Computed values

r²SCAN+rVV10 shifted to the HSE06 gap gives C10H15N5O4 (P21) a n(589 nm) at 42° from the a axis of 1.56, a refractive index n along [010] at λ = 589 nm of 1.80 and a n(589 nm) at 35° from c of 1.91.
r²SCAN+rVV10 shifted to the HSE06 gap gives Sb(SH)S (Pnma) a refractive index n_a at 589 nm of 2.83, a refractive index n along [010] at λ = 589 nm of 3.54 and a n_c(589 nm) of 3.27.
r²SCAN shifted to the HSE06 gap predicts that Li₃YBi₂Se₆ (C2/m, no. 12) has a RI at 589 nm (close to the ab-plane normal) of 3.31, a n(589 nm) at 3° from the a axis of 3.55 and a refractive index n along [010] at λ = 589 nm of 3.56.
r²SCAN+rVV10 shifted to the HSE06 gap predicts that Fr₂InBr₅ (I4mm, no. 107) has a refractive index at 589 nm (E ⊥ c) of 1.83 and a n_c(589 nm) of 1.77.